DFT results

crystal & space group & case & theory & remark & result \\
\hline
TiSc$_{2}$SiO$_{7}$ & Cm & (001) biaxial strain, ε = -3.6% & rigid-ion Morse (force field) & - & strain energy per atom 21.70 meV/atom; half-trace of the in-plane stress tensor (compression negative) -8.321 GPa \\
ordered Si$_{0.5}$Ge$_{0.5}$ & P$\bar{6}$m2 & (10$\bar{1}$0) in-plane biaxial strain of -1.5%, no out-of-plane cell relaxation & Tersoff (force field) & - & strain energy per atom 6.567 meV/atom; half-trace of the in-plane stress tensor (compression negative) -3.403 GPa \\
V$_{3}$Nb$_{2}$TaN$_{6}$ & Pm & under uniaxial strain of -1% in the [010] direction & PET-OMat-S (machine-learned potential) & - & strain energy per atom 1.813 meV/atom; σ (uniaxial, tension positive) -5.826 GPa \\
MoTaSe$_{4}$ & P$\bar{3}$m1 & (0001) biaxial strain, ε = +1.5% & PBE+D3(BJ) & - & strain energy per atom 5.699 meV/atom; half-trace of the in-plane stress tensor (compression negative) 3.035 GPa \\
stage-2 lithiated graphite (LiC$_{12}$) & - & ε = +2.4% along [1$\bar{1}$00], all other strain components zero & vdW-DF-C09 & doubtful: it includes the strain energy of another functional's geometry & strain energy per atom -4.227 meV/atom \\
Cs2HgF4 & I4/mmm & -3% biaxial strain in the (001) plane & PBE+D3(BJ) & - & strain energy per atom 9.528 meV/atom; half-trace of the in-plane stress tensor (compression negative) -2.360 GPa \\
ordered Mg$_{0.5}$Zn$_{0.5}$O & P3m1 & (11$\bar{2}$0) biaxial strain, ε = +0.75% & rigid-ion Morse (force field) & - & strain energy per atom 0.578 meV/atom; half-trace of the in-plane stress tensor (compression negative) 1.063 GPa \\
HfZrO4 & Pc & -0.8% biaxial strain in the (001) plane & CHGNet 0.3.0 (machine-learned potential) & - & strain energy per atom 1.546 meV/atom; half-trace of the in-plane stress tensor (compression negative) -2.759 GPa \\
SnPb$_{4}$S$_{4}$Te & R3m & under uniaxial strain of +3% in the [010] direction & PET-OMat-S (machine-learned potential) & - & strain energy per atom 3.494 meV/atom; σ (uniaxial, tension positive) 1.343 GPa \\
HfSSe & P2/m & +1.5% biaxial strain in the (100) plane & MACE-MPA-0+D3(BJ) (machine-learned potential) & - & strain energy per atom 4.657 meV/atom; half-trace of the in-plane stress tensor (compression negative) 2.114 GPa \\
LiNbO3 & P4mm & +2.25% shear strain between [001] and [110] & revPBE & doubtful: it relaxed to a cell whose proportions differ from the given one's by over 8% & strain energy per atom 0.444 meV/atom; shear stress σ$_{s}$ 0.471 GPa \\
Ni$_{2}$Co$_{3}$Si$_{10}$ & Immm & [001], [100] shear strain component = +2.4% & PET-OMat-S (machine-learned potential) & - & strain energy per atom 0.881 meV/atom; shear stress σ$_{s}$ 0.920 GPa \\
CdZn2O3 & Cm & +2.4% biaxial strain in the (001) plane & PBEsol & - & strain energy per atom 8.158 meV/atom; half-trace of the in-plane stress tensor (compression negative) 4.245 GPa \\
InAlS3 & P63/mmc & -1% uniaxial strain along [11-20] & SevenNet-l3i5 (machine-learned potential) & - & strain energy per atom 0.367 meV/atom; σ (uniaxial, tension positive) -0.563 GPa \\
Ga2Al2GeO8 & C2/m & +2% uniaxial strain along [001] & MACE-MPA-0+D3(BJ) (machine-learned potential) & - & strain energy per atom 3.347 meV/atom; σ (uniaxial, tension positive) 5.215 GPa \\
ScYN$_{2}$ & C2/m & under uniaxial strain of -0.8% in the [100] direction & SevenNet-0 (machine-learned potential) & - & strain energy per atom 0.687 meV/atom; σ (uniaxial, tension positive) -2.066 GPa \\